When Gd-substituted polar orthorhombic Hf<sub>0.5</sub>Zr<sub>0.5</sub>O<sub>2</sub> with Gd on 6.25% of cation sites and 1.56% of the O sites vacant to compensate it (film orientation (001), 0% biaxial strain, Hf<sub>15</sub>Zr<sub>15</sub>Gd<sub>2</sub>O<sub>63</sub> simulation cell, one quasi-random structure) is calculated with GGA-PBEsol (remark: not checked against measurements), the cell length a is 5.259 Å, the b-axis lattice constant is 5.053 Å and the c-axis length is 5.088 Å.
When an O atom (bonded to 3 In and 1 Ga; 3.51 Å from the defect) at interstitial H (charge +1; as a hydroxyl; nearest metals Ga at 2.5 Å, Ga at 2.6 Å, In at 2.7 Å, In at 2.8 Å and In at 2.9 Å) in amorphous In-Ga-O with In:Ga = 2:1 is calculated with HSE06 on r²SCAN geometries (remark: such values missed their lab check; a learned potential made the glass), the ¹⁷O QCC (C_Q) is -3.37 MHz.
We ran transition-state theory on HSE06-D3(BJ)//r²SCAN+rVV10 on the reaction MoOF4 → MoOF3* + F* (opening one of the surface's Si-Si bonds) on H-terminated Si(100)-(2×1), one H per surface dimer atom (1.18 nm² periodic slab, gas held at 10 Pa) (remark: r2SCAN+rVV10 missed its lab check on sticking probabilities; a lower path may exist; a spin crossing wasn't calculated; a structure isn't fully relaxed; an electron probably moves on adsorption; with estimated vibrations) and found that its common logarithm of the forward reaction rate coefficient (per second, from the adsorbed state) at 250 °C is 2.7.
When the gas-phase dissociative electron attachment e⁻ + BCl2(NMe3) → BCl2⁻ + NMe3 is calculated with r²SCAN-D4//ωB97X-D3(BJ) (remark: not checked against measurements), the E<sub>th</sub> (thermochemical, 0 K) is 0.32 eV.
When a single gas-phase pair of neutral Rb and Sb atoms (lowest-energy electronic solution found, vs. two non-interacting atoms) is calculated with scalar-relativistic PBE0 (remark: not checked against measurements), the pair potential V(r) at r = 1.3 Å is 75.17 eV, the pair potential V(r) at r = 1.4 Å is 52.20 eV, the pair potential V(r) at r = 1.5 Å is 36.25 eV, the pair potential V(r) at r = 1.6 Å is 25.19 eV, the pair potential V(r) at r = 1.8 Å is 12.22 eV and the pair potential V(r) at r = 2 Å is 5.985 eV.
We ran optB86b-vdW on a vdW bilayer with a MoSe<sub>2</sub> lower layer and a MoSSe upper layer (inner Se, central Mo, outer S) stacked AbA CaC (stacking listed bottom to top, anions in uppercase, layers strained to a common in-plane lattice constant) (remark: not checked against measurements; sensitive to the choice of valence shells) and found that its stacking energy relative to AbA BcB is -0.90 meV per unit cell and its vdW gap d<sub>vdW</sub> (atomic plane to atomic plane) is 3.194 Å.
We ran LDA on the perovskite phase of SmScO<sub>3</sub> (SG Pnma, σ<sub>ij</sub> = 0, pseudocubic a ≤ b ≤ c) (remark: the same calculation in PBEsol on the r2SCAN+rVV10 structure missed its lab check) and found that its ε<sub>∞</sub> along a is 4.74, its ε<sub>∞</sub> (E ∥ b) is 5.00 and its optical-frequency dielectric constant for E ∥ c is 5.00.
When a free-standing (001) film of 6 cation layers cut from polar orthorhombic (Pca21) HfO2 (polar axis c, with 4 H2O taken up on each face and 1 × (H⁺ taken off on the positive face and H⁺ added on the negative face) per 26 Å² cell) is calculated with r²SCAN+rVV10 (remark: not checked against measurements), the out-of-plane distance between metal-ion layers 1 and 2, numbered from the positively poled face is 2.514 Å, the out-of-plane distance between metal-ion layers 2 and 3, numbered from the positively poled face is 2.507 Å, the out-of-plane distance between metal-ion layers 3 and 4, numbered from the positively poled face is 2.514 Å, the out-of-plane distance between metal-ion layers 4 and 5, numbered from the positively poled face is 2.520 Å and the out-of-plane distance between metal-ion layers 5 and 6, numbered from the positively poled face is 2.500 Å.
When a 5-atom Al cluster on the hydroxylated α-Al<sub>2</sub>O<sub>3</sub>(0001) surface (bridging OH density 15.3 nm⁻²) (most stable cluster geometry obtained, surface reaction not included) is calculated with GGA-PBEsol (remark: the same calculation in r2SCAN+rVV10 missed its lab check; rests on an intact structure that is metastable against reacting with the surface), the cluster binding energy per atom vs. separated adatoms on the surface (positive = bound) is 1.23 eV, the energy per atom relative to the bulk metal is 1.27 eV, the E<sub>b</sub> = (E<sub>slab</sub> + n E<sub>atom</sub> − E<sub>cluster</sub>/slab)/n is 2.54 eV and the E_3 + E_2 − E<sub>N</sub> (adsorbed clusters, N the total number of atoms) is 2.74 eV.
When a free-standing 0.23 nm thick (111) film of TiAl (space group P4/mmm) (indices of the four-atom cell, 1 atomic layer) is calculated with r²SCAN (remark: magnetic here, unlike the bulk, perhaps spuriously), the highest atom-resolved magnetic moment is 1.44 μ_B, the minimum atomic magnetic moment m<sub>min</sub> (negative when opposite to the largest moment) is 0.00 μ_B and the signed sum of atomic magnetic moments in the 2-atom cell is 1.44 μ_B.
We ran ωB97M-V//ωB97X-D3(BJ) on H⁺ fragment ion production via e⁻ + In(O)H → InO + H⁺ + 2e⁻ in the gas phase (remark: not checked against measurements; unsure, as CCSD(T) disagrees) and found that its E<sub>th</sub> (thermochemical, 0 K) is 15.82 eV.
When an oxygen dopant on a nitrogen site (O<sub>N</sub>) in orthorhombic Si<sub>2</sub>CN<sub>4</sub> (space group Aea2) (8b site, CN = 1 (C), d<sub>avg</sub> = 1.21 Å) is calculated with r²SCAN with HSE06 band edges (remark: the host's gap may be too narrow; this method missed its lab check), the transition level ε(0/+) measured from the VBM is 2.69 eV, the transition level ε(0/+) measured down from the CBM is 3.08 eV, the transition level ε(-/0) measured from the VBM is 3.40 eV and the transition level ε(-/0) measured down from the CBM is 2.37 eV.
When the gas-phase dissociative ionization e⁻ + Mn(O2CH)2 → Mn(O2CH)⁺ + O2CH + 2 e⁻ is calculated with ωB97M-V//ωB97X-D3(BJ) (remark: not checked against measurements), the E<sub>th</sub> (thermochemical, 0 K) is 12.25 eV.
We ran r²SCAN+rVV10 on the 180° domain wall on (100) in polar orthorhombic (Pca21) ZrO<sub>2</sub> (+1% biaxial strain orthogonal to the polarization axis, tetragonal pattern maintained and polar layers in register) (remark: not checked against measurements) and found that its wall energy is 192.7 mJ/m², its coherent domain-wall motion barrier per step, with O kept in its cation tetrahedron is 70.9 mJ/m², its field needed for barrier-free propagation of the wall as a whole at T = 0 K (oxygen stays in the same cation tetrahedron) is 6.9 MV/cm, its polarization change across the domain wall, O staying in its cation tetrahedron is 99.8 μC cm⁻² and its interfacial expansion normal to the DW is 3 pm.
When Cl on O's site in amorphous In-Zn oxide (In:Zn = 5:1) (mean over sites) is calculated with DD-PBE0 (remark: a learned potential made the glass; not checked against measurements; some sites trap no further electrons; some of its traps are shallow in r2SCAN, and may ionise in a larger cell), the transition level ε(-/+) measured down from the CBM is -1.23 eV.
We ran scalar-relativistic Hartree-Fock on a single gas-phase pair of neutral N and Nb atoms (lowest-energy state found, zero impact parameter, as a function of c.m. collision energy) (remark: not checked against measurements) and found that its distance of closest approach at 1 eV is 1.390 Å, its distance of closest approach at 3 eV is 1.322 Å, its distance of closest approach at 10 eV is 1.192 Å, its distance of closest approach at 30 eV is 1.030 Å, its distance of closest approach at 100 eV is 0.826 Å and its distance of closest approach at 300 eV is 0.630 Å.
We ran r²SCAN on an O atom (bonded to 3 In and 1 Zn; 3.81 Å from the defect) at interstitial H (charge -1; as a hydroxyl; nearest metals In at 2.4 Å, In at 2.5 Å, In at 2.6 Å, In at 2.9 Å and In at 3.1 Å) in amorphous In-Ga-Zn oxide (In:Ga:Zn = 10:1:1) (remark: such values missed their lab check; a learned potential made the glass; it may ionize in a larger cell; metals trap two of the electrons, and in HSE06 such forms are almost never as stable as charge +1) and found that its ¹⁷O QCC (C_Q) is 1.33 MHz and its asymmetry parameter of the nuclear quadrupole interaction is 0.66.
When the aqueous cleavage of the Al-O bond of Al(OH)2(H2O)-OAl(OH)2(H2O) (a cluster model of Al2O3) by oxalic acid (microsolvated by 3 extra waters, 1 mol/L etchant, metal binds the entering ligand first) is calculated with ωB97M-V/SMD//B3LYP-D4 (remark: this method missed its lab check; includes the metal's uptake of water; the metal may hold too few waters; forms with a further bridge, which can be much lower, were left out), the reactant complex (RC) electronic energy relative to infinitely separated reactants is -77.7 kJ/mol, the relative electronic energy of TS1 (Al–O formation and 2 H transfers, separated reactants taken as zero) is -62.8 kJ/mol, the electronic energy of intermediate I1 (bond retained, non-aqua ligand newly attached to the metal) measured from the separated-reactant limit is -118.6 kJ/mol, the electronic energy change from separated reactants to the second intermediate, in which the metal has gained a ligand other than water and the bond is still intact is -194.5 kJ/mol, the electronic energy change from the separated reactants to transition state 3 (Al-O bond dissociation) is -119.1 kJ/mol and the electronic energy of the post-reaction complex with respect to the separated reactants is -143.8 kJ/mol.
When Ge-substituted wurtzite Al<sub>0.75</sub>Sc<sub>0.25</sub>N (cation-site fraction 6.25%) with compensating cation vacancies (cation-site fraction 2.08%) (0 GPa, Al<sub>32</sub>Sc<sub>12</sub>Ge<sub>3</sub>N<sub>48</sub> quasirandom supercell, single configuration) is calculated with r²SCAN+rVV10, the average QTAIM atomic charge of Al is 2.50 e, the average QTAIM atomic charge of Sc is 1.89 e, the average QTAIM atomic charge of Ge is 2.05 e and the average QTAIM atomic charge of N is -2.26 e.
When the reaction Ta((CH3)3CN)(N(CH3)2)(NH3)* → Ta((CH3)3CN)(N(CH3)2)* + NH3* on N-terminated ε-TaN(10-11) is calculated with RPBE//rev-vdW-DF2 (remark: this method puts whole depositions too far uphill), the reaction energy with each species adsorbed separately is -0.56 eV.
We ran HSE06-D3(BJ)//r²SCAN+rVV10 on the reaction N-Hf(C5H5)(NMe2)2* + N2H4 → N-Hf(C5H5)(NMe2)(NHNH2)* + HNMe2 (co-reactant's ligand exchange; following N-H* + HfCp(NMe2)3 → N-Hf(C5H5)(NMe2)2* + HNMe2; the grafted Hf is bonded to one NH of the surface) on β-Si3N4(0001) with 6.0 NH2 and 6.0 NH per nm² (1.50 nm² cell) (remark: not checked against measurements) and found that its E<sub>ads</sub> before reaction (negative = bound) is -0.50 eV, its energy of reaction between isolated reactants and isolated products is -0.08 eV, its reaction energy from separated reactants to separated products, best site found is -0.38 eV, its E<sub>rxn</sub> with the gaseous product still adsorbed, relative to the separated reactants is 0.03 eV and its desorption energy of the gaseous product is -0.11 eV.
When N on O's site next to interstitial Cu in alpha-quartz SiO2 (space group P3221) (charge +1, spin 1/2, about C1 symmetry, nucleus: O with 2 Si at 1.67 to 1.68 Å and 1 Cu at 1.93 Å, 1.93 Å from the atom with the most spin) is calculated with HSE, the ¹⁷O HFC principal value A<sub>ii</sub> (lowest in magnitude) is -8.70 MHz, the ¹⁷O principal hyperfine coupling constant (middle by magnitude) is -8.78 MHz, the ¹⁷O A-tensor eigenvalue of largest magnitude is -20.4 MHz and the core-polarization contribution to the ¹⁷O isotropic hyperfine coupling constant is 2.15 MHz.
When the reaction Si(nPr)(OMe)3 → Si(nPr)(OMe)2* + OMe* (Si(nPr)(OMe)3 = trimethoxy(propyl)silane) on bare Cu(111) surface (slab cell with a surface area of 1.48 nm²) is calculated with r²SCAN+rVV10, the d<sub>TS</sub>(Si–O) of the bond cleaved in the reaction is 2.25 Å and the lower bound on the magnitude of the imaginary vibrational frequency at the transition state is 91 cm⁻¹.
We ran a collision-limit estimate on PBE0-D3(BJ) on the gas-phase reaction Cr(vtms)(CO)5 → Cr(vtms)(CO)4 + CO (vtms: vinyltrimethylsilane) (remark: not checked against measurements) and found that its log10 of an upper bound on the high-pressure rate constant in s⁻¹ at 200 °C is 3.8, its log10 of an upper bound on the high-pressure rate constant in s⁻¹ at 300 °C is 6.2 and its log10 of an upper bound on the high-pressure rate constant in s⁻¹ at 400 °C is 7.9.